DFT results

1. Ta3In in P4/mmm, +2.4% biaxial strain in the (100) plane: HISS+SOC density of states N(E) averaged over approximately E_F ± 0.2 eV 0.492 states/eV per atom, average Fermi velocity 3.977 10⁵ m/s, elastic strain energy 16.38 meV per atom, mean in-plane stress (negative in compression) 5.742 GPa
2. NiSn in P2_1/m, on the lattice of CuSn: optB88-vdW density of states N(E) averaged over approximately E_F ± 0.2 eV 0.631 states/eV per atom, average Fermi velocity 5.405 10⁵ m/s
3. Ba2TaSnO6 in P4/mmm: HSE06 density of states N(E) averaged over approximately E_F ± 0.2 eV 0.077 states/eV per atom
4. Ti2PdNi3Al2 in P-4m2: r2SCAN+rVV10 density of states N(E) averaged over approximately E_F ± 0.2 eV 0.795 states/eV per atom
5. Au2In in Fd-3m: TPSS density of states N(E) averaged over approximately E_F ± 0.2 eV 0.432 states/eV per atom
6. MgHf2Zr in P4mm: WC density of states N(E) averaged over approximately E_F ± 0.2 eV 0.897 states/eV per atom, average Fermi velocity 2.983 10⁵ m/s
7. Ga3AsSb2 in P3m1, on the lattice of Al3AsSb2: LDA density of states N(E) averaged over approximately E_F ± 0.2 eV 0.037 states/eV per atom
8. Ag2CdPbS2Se2 in Fmm2: PBEsol+D3 density of states N(E) averaged over approximately E_F ± 0.2 eV 0.167 states/eV per atom
9. Y3InN in Pm-3m: rMS-RPBEl density of states N(E) averaged over approximately E_F ± 0.2 eV 0.403 states/eV per atom
10. L10 AuCu in P4/mmm, -2% uniaxial strain along [100]: LDA+SOC density of states N(E) averaged over approximately E_F ± 0.2 eV 0.269 states/eV per atom, average Fermi velocity 10.32 10⁵ m/s
11. Zr2MgIn in Pmmm: PBEsol density of states N(E) averaged over approximately E_F ± 0.2 eV 0.798 states/eV per atom, average Fermi velocity 3.423 10⁵ m/s, Voigt–Reuss–Hill shear modulus 40.74 GPa, Young's modulus (Voigt–Reuss–Hill average) 105.8 GPa, Drude ħω_p (rms average over x, y and z) 3.928 eV, ρ × λ (directional average) 14.06 10⁻¹⁶ Ω m²
12. CaAuB in P-6m2, on the lattice of CaIrB: HISS density of states N(E) averaged over approximately E_F ± 0.2 eV 0.443 states/eV per atom
13. CaCu3B in P-6m2: LDA (VWN) density of states N(E) averaged over approximately E_F ± 0.2 eV 0.436 states/eV per atom
14. Ti2NbSi2 in P4/mbm, -3% uniaxial strain along [110]: HSE06 density of states N(E) averaged over approximately E_F ± 0.2 eV 0.338 states/eV per atom, elastic strain energy 12.88 meV per atom, axial stress under uniaxial loading (tensile positive) -9.080 GPa
15. BaHfSb2 in R-3m: HSE06 density of states N(E) averaged over approximately E_F ± 0.2 eV 0.144 states/eV per atom, Voigt–Reuss–Hill shear modulus 29.66 GPa, Young's modulus (Voigt–Reuss–Hill average) 75.04 GPa, elastic stiffness c11 87.63 GPa, elastic stiffness c12 26.56 GPa, elastic stiffness c13 40.06 GPa
16. GeAs2STe3 in R3m, on the lattice of GeSb2STe3: LDA density of states N(E) averaged over approximately E_F ± 0.2 eV 0.069 states/eV per atom
17. Mo4Ru3Al in P4/mmm, on the lattice of Ta4Ru3Al: LDA density of states N(E) averaged over approximately E_F ± 0.2 eV 1.063 states/eV per atom
18. Ti5AlC2 in P-6m2: PBEsol density of states N(E) averaged over approximately E_F ± 0.2 eV 0.457 states/eV per atom, Voigt–Reuss–Hill shear modulus 98.06 GPa, Young's modulus (Voigt–Reuss–Hill average) 239.8 GPa, elastic stiffness c11 298.1 GPa, elastic stiffness c12 91.94 GPa, elastic stiffness c13 64.26 GPa
19. BaAu in P63/mmc: LDA density of states N(E) averaged over approximately E_F ± 0.2 eV 0.608 states/eV per atom, average Fermi velocity 5.060 10⁵ m/s
20. NbNi2Si2 in I4/mmm, on the lattice of ZrNi2Si2: OFR2 density of states N(E) averaged over approximately E_F ± 0.2 eV 0.567 states/eV per atom
21. TaTiMn4 in F-43m: PBEsol density of states N(E) averaged over approximately E_F ± 0.2 eV 1.437 states/eV per atom, spin polarisation in the vicinity of the Fermi level -1.05 %, Voigt–Reuss–Hill shear modulus 72.65 GPa, Young's modulus (Voigt–Reuss–Hill average) 196.8 GPa, elastic stiffness c11 300.0 GPa, elastic stiffness c12 187.7 GPa
22. TiGe in P4/mmm: r2SCAN density of states N(E) averaged over approximately E_F ± 0.2 eV 0.517 states/eV per atom, Drude ħω_p (rms average over x, y and z) 5.489 eV, Drude plasma frequency for light polarized in the basal plane 5.977 eV, c-axis Drude plasma frequency 4.352 eV, ρ × λ (directional average) 10.55 10⁻¹⁶ Ω m², ρλ perpendicular to the c-axis 9.315 10⁻¹⁶ Ω m²
23. HfAu2 in I4/mmm: LDA density of states N(E) averaged over approximately E_F ± 0.2 eV 0.469 states/eV per atom, average Fermi velocity 3.011 10⁵ m/s, Voigt–Reuss–Hill shear modulus 41.92 GPa, Young's modulus (Voigt–Reuss–Hill average) 117.3 GPa, elastic stiffness c11 206.7 GPa, elastic stiffness c12 201.4 GPa
24. Ti2GeN in R-3m: LDA (VWN) density of states N(E) averaged over approximately E_F ± 0.2 eV 0.647 states/eV per atom, average Fermi velocity 3.934 10⁵ m/s